Calculated properties

crystal	symmetry	theory	computed smallest direct gap [eV]
SrCaHgP₂	Cmc2₁, no. 36	PBEsol	0.527